Simulation summary

| Formula | Symmetry | Theory | B_0 [GPa] |
|---|---|---|---|
| rhombohedral LuCaSeS | R3m | HSE06 | 74 |
| tetragonal W2SrBaO8 | I-4m2 | LDA+U | 71 |